DFT results

4H polytype SiC(11-20), adsorbed Cl coverage 7.5 nm⁻² on the initially clean surface, reaction Cl(g) → Cl(surface), A = 1.07 nm² per surface cell by HSE06//r²SCAN+rVV10 (remark: r2SCAN+rVV10 missed its lab check on metals) → mean reaction energy (from zero up to this coverage) -3.36 eV
diamond cubic Si (Fd-3m), C on Si's site next to interstitial Cl, net spin 0 μB at charge +1 and 1 μB at charge 0 by r2SCAN meta-GGA (remark: such barriers missed their lab check, and real ones can be far lower) → classical capture barrier from the configuration-coordinate curves (hole capture at charge 0) 0.38 eV
2H-MoSe2 (space group P63/mmc) with F replacing 1% of the Se atoms (3.2×10²⁰ cm⁻³), bulk layered, fixed cell of the undoped crystal (r2SCAN+rVV10), periodic neutral dopants, mirror-only m site, SOC excluded by TASK on r²SCAN+rVV10 geometries (remark: not checked against measurements; another form is close in energy, and other methods may prefer it; other states lie between the host-like edges) → calculated gap between the doped cell's filled and empty bands (at the sampled k-points) 0.770 eV
the reaction Si3H8* + F* → SiH3SiH2SiH2* + HF* on Si-terminated PtSi(011) (axes b < a < c) precovered with 5.1 F per nm², 1.58 nm² cell by harmonic transition-state theory on rev-vdW-DF2 (remark: this method missed its lab check on clean surfaces' barriers) → log10 of the backward rate constant in s⁻¹ (300 °C, per site at unit coverages) 0.1
tetragonal TaTiN2 (No. 141), vacancy-mediated migration of Pd, ordered alloy, substitutional on the N site, paired with a N vacancy by PBEsol on r²SCAN geometries (remark: the same calculation in r2SCAN missed its lab check) → activation energy of diffusion at a fixed vacancy concentration 2.34 eV
surface reaction HCOOH_ads → CHOH_ads + O_ads on single-crystal Pt(111) by rev-vdW-DF2 (remark: not checked against measurements) → reaction energy (each species adsorbed separately) 0.72 eV
amorphous SiO2 surface model (OH coverage = 4.1 nm⁻²), band of the Si-O stretch of O bonded to Hf and Si (mixed with the C-C stretch of CH3 bonded to C; the higher in wavenumber of 2 such; 2 modes per cell) at the reacting site after the step O-H* + (O)2Hf(NEtMe)2* → (O)3Hf(NEtMe)* + HNEtMe (earlier: Hf(NEtMe)4 binds at O-H and loses NEtMe as HNEtMe, then the grafted group loses NEtMe as HNEtMe to another O-H), A_cell = 1.5 nm² by r²SCAN+rVV10 (remark: such values missed their lab check in r2SCAN+rVV10; one small patch, and a learned potential made the glass; the product may have lower forms) → harmonic wavenumber (intensity-weighted mean) 1080 cm-1
monoclinic HfO2 (No. 14), vacancy–Ti complex (V_O–Ti_Hf), O site type: 3 × Hf at mean 2.08 Å, spin polarization 0 μB at q = +2 and 1 μB at q = +1 by DD-r²SCAN + one-dimensional multiphonon theory with HSE06 coupling (remark: from an extrapolated curve; other routes probably dominate; such values missed their lab check badly, and real capture can be far faster) → direct multiphonon capture cross-section at 300 K (electron capture at charge +2) 9.7e-22 cm²
bare TiN(100), Ti atom (bonded to 4 Br, and to N of the surface) of intact adsorbed TiBr4, coverage 0.86 per nm² by r²SCAN on r²SCAN+rVV10 geometries → Bader charge of Ti (ground state) 1.66 e, Bader charge of Ti (with the core hole, counting its charge) 1.30 e, adsorbate's gain of Bader electrons with the core hole (which overstates the charge transfer) 1.27
amorphous Al2O3/amorphous InGaZnO4 heterostructure, In atom (bonded to 5 O at 2.04 to 2.46 Å; 2.9 Å from the defect's centre; 1.0 Å into the amorphous InGaZnO4 from the interface) at an O vacancy with added H (charge +3; 1.6 Å into the amorphous InGaZnO4 from the interface) in a stack by r²SCAN ΔSCF on HSE06 geometries (remark: atoms' shifts narrowly missed their lab check; one small model of the interface; includes a wider rearrangement of the stack; an unsure alignment; atoms move off their sites; the passivant doesn't stay bonded at the defect) → core-level In 3d binding-energy shift (relative to the mean line inside the amorphous InGaZnO4 without the defect) 1.23 eV
wurtzite InN (P63mc), V on In's site, charge +2, no free-carrier scattering, 1e20 defects/cm³ by PBEsol (partly with r²SCAN force constants) + T-matrix and Boltzmann transport (remark: the same calculation in r2SCAN missed its lab check on dopants that give free carriers; the defect's scattering is probably a little low; the change in the bonds probably reaches beyond the atoms calculated; from a small supercell, whose images affect the defect strongly; the host's gap nearly or wholly closes in this functional) → mean phonon-defect scattering rate from the force-constant change alone (0.5 THz) 0.011 ns⁻¹, mean phonon-defect scattering rate from the force-constant change alone (1 THz) 0.21 ns⁻¹, mean phonon-defect scattering rate from the force-constant change alone (1.5 THz) 1.5 ns⁻¹, mean phonon-defect scattering rate from the force-constant change alone (2 THz) 7.0 ns⁻¹, mean phonon-defect scattering rate from the force-constant change alone (3 THz) 44 ns⁻¹, mean phonon-defect scattering rate from the force-constant change alone (4 THz) 63 ns⁻¹
beta-Ga2O3 (C2/m), Be on Ga's site next to C on O's site, charge 0, spin 1/2, on the Ga site with 4 O at a mean 1.84 Å and the O site with 3 Ga at a mean 1.87 Å, about C1 symmetry, nucleus: Be with 3 O at 1.61 to 1.67 Å, part of the defect, 2.35 Å from the atom with the most spin by HSE06 hybrid DFT (remark: this charge is never the stable one) → net p spin on the atom (in its PAW sphere) 0.018 electrons
bare Au(111) following fluorine adsorption, 10.3 × 10¹⁴ cm⁻² F added, reaction HF(g) → F(surface) + 1/2 H2(g), A = 0.87 nm² per surface cell by RPBE//r²SCAN+rVV10 (remark: r2SCAN+rVV10 missed its lab check; a rebuilt layer, which a real surface needn't reach) → mean reaction energy (from zero up to this coverage) 1.37 eV
parallel bilayer of CdI2-type PbCl2 sliding from AbC AbC to AbC BcA stacking, site order: bottom to top, uppercase = anion by rev-vdW-DF2 (remark: not checked against measurements) → lattice constant (fixed at the lone layer's) 4.307 Å, peak interlayer shear stress (out of AbC BcA stacking) 399 MPa
cubic GaP (No. 216), primary knock-on gallium atom, 144-atom simulation box at 0 K, individual trajectory at recoil energy 13.1 eV, 4 bonded P neighbours, impulse along [0.27 -0.77 1] at 48° to the direction towards one of them, Ga atom 3.8 Å forward along the recoil axis and 0.9 Å off it by r2SCAN meta-GGA (remark: not checked against measurements) → energy stored in the relaxed damage 6.42 eV
the reaction Al(CH3CH(CH2)CH3)(iPr-amd)* → Al(iPr-amd)* + CH3CH(CH2)CH3* on Al/Cu-terminated η2-CuAl(001) (axes b < c < a), iPr-amd: N,N'-diisopropylacetamidinate by RPBE//rev-vdW-DF2 → activation barrier from the adsorbed reactant 0.06 eV
reaction Ni(Me-amd)2(g) + 7/2 CH3OH(g) → Ni(s) + 7/2 CO(g) + 2 N2(g) + 8 CH4(g), Me-amd: N,N'-dimethylacetamidinate by ωB97M-V with measured sublimation enthalpies (remark: this method missed its lab check) → reaction enthalpy at 298 K -4.27 eV
Sn(OH)3-OGa(OH)2(H2O) cluster (model of an In-, Ga-, Zn- or Sn-based oxide such as IGZO or ITO) undergoing Sn-O bond cleavage by H3PO4 in aqueous solution, 3 additional explicit water molecules, 1 M etchant, pathway in which the metal first binds the incoming group by r²SCAN-D4/SMD//B3LYP-D4 (remark: this method missed its lab check; includes the metal's uptake of water; the metal may hold too few waters; forms with a further bridge, which can be much lower, were left out) → Gibbs energy of the reactant complex relative to the separated reactants (25 °C) -89.9 kJ/mol, Gibbs energy of the first transition state relative to the separated reactants (Sn-O forms, 25 °C) -69.2 kJ/mol, Gibbs energy of the intermediate relative to the separated reactants (with the bond whole and a new group other than water on the metal, 25 °C) -123.9 kJ/mol, Gibbs energy of the second transition state relative to the separated reactants (Sn-O breaks and 2 H transfers, 25 °C) -65.9 kJ/mol, Gibbs energy of the product complex relative to the separated reactants (25 °C) -94.4 kJ/mol
gas-phase ligand exchange between SiHCl3 and BBr3 to form SiHBrCl2 and BBr2Cl by ωB97M-V//ωB97X-D3(BJ) → Eckart tunneling factor at the highest transition state (100 °C) 1, Eckart tunneling factor at the highest transition state (200 °C) 1, Eckart tunneling factor at the highest transition state (300 °C) 1, Eckart tunneling factor at the highest transition state (400 °C) 1
amorphous In-Ga oxide (In:Ga = 1:5), Ga atom (neighbours O at 1.84, 1.85, 1.87 and 1.87 Å; nearest metal Ga at 3.04 Å; 4.63 Å from the defect) at an O vacancy (charge +1; the missing O was bonded to 1 In and 2 Ga; nearest metals In at 2.1 Å, Ga at 2.2 Å, Ga at 2.4 Å, Ga at 2.8 Å and Ga at 2.8 Å) by LAK on r²SCAN geometries (remark: a learned potential made the glass; this form is never the stable one in HSE06) → net s spin on the atom (in its PAW sphere) 0.005 electrons, net p spin on the atom (in its PAW sphere) 0.004 electrons, net d spin on the atom (in its PAW sphere) 0.001 electrons
initially bare Ru(0001), then modified (added Cl: 5.3 per nm²), recoil ejection of RuCl from the surface, kick along the outward normal to the group fragment of 1 Ru and 1 Cl as a whole with ligands that it shared with its neighbours, which has 9 Ru-Ru and 2 Cl-Ru bonds to the surface and whose Ru lies 1.96 Å below the highest atom, 0.76 nm² cell at 0 K, one trajectory after a recoil of 9.321 eV by r²SCAN molecular dynamics → rise of the fragment of 1 Ru and 1 Cl (at 153.76 fs) 3.53 Å, rise of the fragment of 1 Ru and 1 Cl (at 198.42 fs) 4.02 Å, rise of the fragment of 1 Ru and 1 Cl (at 256.47 fs) 4.50 Å
amorphous Ga-Zn-O with Ga:Zn = 2:1, Ga atom (bonded to 4 O at 1.81 to 1.92 Å), quenched sample no. 8, free of defects by r²SCAN with semicore states (remark: such values missed their lab check; a learned potential made the glass) → quadrupole coupling C_Q of ⁷¹Ga -25.5 MHz
a-InGaZnO (In:Ga:Zn = 1:2:1), Zn atom (bonded to 4 O; 2.57 Å from the defect) at interstitial H (charge +1; as a hydroxyl; nearest metals Ga at 2.5 Å, Zn at 2.5 Å, Zn at 2.6 Å, In at 2.8 Å and Ga at 3.0 Å) by r2SCAN meta-GGA (remark: such values missed their lab check; a learned potential made the glass) → quadrupole coupling C_Q of ⁶⁷Zn -23.8 MHz, field-gradient asymmetry η 0.56
gas-phase conversion of BHBr2 to BH2Br via protonolysis by H2 with release of HBr by ωB97M-V//ωB97X-D3(BJ) (remark: this method missed its lab check on activation energies) → activation enthalpy at 298 K (from separated reactants, singlet path) 118.9 kJ/mol